Simulation summary

crystal  system  functional  remark  isotropic ⁷⁵As hyperfine coupling a [MHz]  axial ⁷⁵As hyperfine coupling b (A∥ = a + 2b) [MHz]
ZB gallium arsenide  Pt in an interstitial position, charge +1, spin 1/2, about C1 symmetry, nucleus: As with 4 Ga at 2.41 to 2.47 Å, 3.93 Å from the atom with the most spin  HSE  the isotropic part lacks core polarization; in a test radical the isotropic part was over 25% off the all-electron value  19.4  11.5